Within HSE06-D3(BJ)//r²SCAN+rVV10, the reaction Ru(CO)3(dmbd·H)* + H2 → RuH(CO)3(dmbd·H)* + H* (with that H on an atom that held the fragment) on amorphous Ta2O5 with 4.7 OH per nm², carrying the product of O-H* + Ru(dmbd)(CO)3 → O-Ru(CO)3(dmbd·H)* (1.27 nm² of surface per supercell) (remark: not checked against measurements; one patch of a glass that a learned potential made; the precursor's own reaction is doubtful; the saddle may be that of another motion; the slab has a lower form) is found to have an activation barrier relative to the adsorbed state of 0.89 eV and a transition-state energy referenced to the reactants at infinite separation of 0.76 eV.

Within r²SCAN+rVV10, the reaction SiMe3(OMe) → C4H11OSi* + H* (by C-H scission; SiMe3(OMe) = methoxytrimethylsilane) on bare Cu(111) (0.88 nm² cell) (remark: this method missed its lab check on barriers) is found to have an activation barrier relative to the adsorbed state of 1.22 eV and a transition-state energy referenced to the reactants at infinite separation of 0.53 eV.

The reaction Ru(EtCp)* + H2 → RuH* + EtCpH on methylated amorphous SiO2 (a model of SiOCH), with 2.8 Si-CH3 and 1.4 OH per nm², carrying the product of O-H* + Ru(EtCp)(dmpd) → O-Ru(EtCp)* + Hdmpd (1.45 nm² of surface per supercell) was studied in HSE06-D3(BJ)//r²SCAN+rVV10 (remark: not checked against measurements; from a constrained structure, not a true saddle; one patch of a glass that a learned potential made; the precursor's own reaction is doubtful; the slab may have a lower form), where its activation barrier relative to the adsorbed state equals 0.89 eV and its transition-state energy referenced to the reactants at infinite separation equals 0.36 eV.

Within HSE06-D3(BJ)//r²SCAN+rVV10 with a ωB97M-V cluster correction, the etch step H(g) → H (on its neighbour Ge), with the surface's Ge-Ge parted (the first reaction of H• near the Ge-Ge back bond of (*Ge)2(*GeCl)GeCl) on Ge(100)-(2×1) passivated with one Cl per dimer atom (two per dimer) (periodic surface cell, 1.28 nm² in area) (remark: r2SCAN+rVV10 missed its lab check on barriers; a lower path may exist; another bond may react more easily; semilocal DFT tends to lower or remove radicals' barriers; the saddle may be that of another motion) is found to have an E<sub>a</sub> from the adsorbed state of 0.03 eV, an energy of the TS referenced to the separated reactants of 0.02 eV, an energy barrier for the back reaction of 1.08 eV and a maximum energy climb along the reaction path, from any state to a later one of 0.03 eV.

The reaction GeH4(g) → GeH3* + H* (dissociative adsorption) at the two atoms of one dimer (bare Si and bare Si) on clean Si(001)-2x1 with its in-plane lattice constant changed by +1.5% (slab model with a 2.44 nm² lateral cell) was studied in rev-vdW-DF2//r²SCAN+rVV10 (remark: r2SCAN+rVV10 missed its lab check on barriers), where its E<sub>a</sub> from the adsorbed state equals 0.34 eV, its apparent barrier referenced to separated reactants equals -0.10 eV, its activation energy for the back reaction equals 2.07 eV and its overall barrier height, largest energy difference between any state and a later, higher one equals 0.34 eV.

The reaction ZnEt* → Zn* + Et* (further dissociation; following ZnEt2 → ZnEt* + Et*; the grafted Zn is bonded to three Ir of the surface) on clean iridium (111) surface (slab model with a 1.02 nm² lateral cell) was studied in RPBE//r²SCAN+rVV10 (remark: not checked against measurements), where its barrier height equals 0.80 eV and its activation energy for the back reaction equals 0.26 eV.

The reaction HfCl3* → HfCl2* + Cl* (further dissociation; following HfCl4 → HfCl3* + Cl*; the grafted Hf is bonded to one N of the surface) on bare TiN(100) (1.16 nm² cell) was studied in rev-vdW-DF2//r²SCAN+rVV10 (remark: not checked against measurements; a lower path may exist; its electronic state is in doubt), where its barrier height equals 1.10 eV.

The ligand transfer F* + BCl3 → Cl* + BFCl2, which hands Cl to a top Sn atom (originally bonded to 5 O and 1 F) on SnO<sub>2</sub>(110) (rutile, fluorinated, F coverage 9.3 nm⁻²) (periodic surface cell, 1.29 nm² in area) was studied in r²SCAN+rVV10 (remark: this method missed its lab check on barriers; its electronic state is in doubt; sensitive to the slab's thickness), where its E<sub>a</sub> from the adsorbed state equals 0.58 eV, its energy of the TS referenced to the separated reactants equals 0.16 eV, its E<sub>TS</sub> − E<sub>products</sub>(ads) equals 1.30 eV and its effective activation energy E<sub>a</sub>,eff (largest uphill climb from any state to a later one, desorption included) equals 0.58 eV.

The etch step CH3F(g) → CH3 (on 1 O) + F (on 1 Hf) (CH3F breaking its C-F bond) on pristine monoclinic HfO<sub>2</sub>(-111) (periodic surface cell, 1.31 nm² in area) was studied in RPBE//r²SCAN+rVV10 (remark: not checked against measurements), where its E<sub>a</sub> from the adsorbed state equals 1.61 eV, its energy of the TS referenced to the separated reactants equals 1.48 eV and its energy barrier for the back reaction equals 2.77 eV.

The reaction C5H7O2* + H2 → Hacac + H* at a full inhibitor layer of acetylacetone (enol) (bound by Hacac + OH* → C5H7O2* + H2O; 3.0 per nm²) on hydroxylated monoclinic ZrO2(-111), with 4.5 bridging OH per nm² (1.33 nm² cell) was studied in r²SCAN+rVV10 (remark: this method missed its lab check on layers' densities and losses), where its activation barrier relative to the adsorbed state equals 2.27 eV, its transition-state energy referenced to the reactants at infinite separation equals 2.19 eV, its E(adsorbed products) − E(separated reactants) equals 1.94 eV, its reaction energy from the separated reactants to the separated products equals 2.74 eV and its desorption energy of the gaseous by-product equals 0.80 eV.

Within rev-vdW-DF2//r²SCAN+rVV10, the reaction O-Sn(iPr)(NMe2)2* + H2O → O-Sn(iPr)(NMe2)(OH)* + HNMe2 (co-reactant's ligand exchange; following O-H* + Sn(iPr)(NMe2)3 → O-Sn(iPr)(NMe2)2* + HNMe2; the grafted Sn is bonded to two O of the surface) on amorphous InGaZnO4 with 6.9 OH per nm² (1.16 nm² cell) (remark: r2SCAN+rVV10 missed its lab check on barriers; one patch of a glass that a learned potential made) is found to have an E<sub>a</sub> from the adsorbed state of 0.68 eV, an apparent barrier referenced to separated reactants of -0.13 eV and a barrier for the back reaction of the adsorbed products of 0.48 eV.

Within r²SCAN on r²SCAN+rVV10 geometries, the reaction Al-O + H2 → Al-H + H-O of one molecule with one Al-O bond in a-Al<sub>2</sub>O<sub>3</sub> (for one 1.72 Å Al–O bond chosen for its low-energy transition state, attacked Al coordinated by 4 O, leaving O by 3 Al, Al–O–Al angles 127° and 148° to that bond) (remark: barely checked against measurements; a learned potential made the glass; other bonds change too; probably about 0.2 eV too low, to judge by coupled cluster on molecules; the search is unsure in glasses with a metal; the attacked bond doesn't fully break; a higher saddle may lie on the way) is found to have an activation energy relative to the molecule's lowest-energy state next to the bond of 0.71 eV.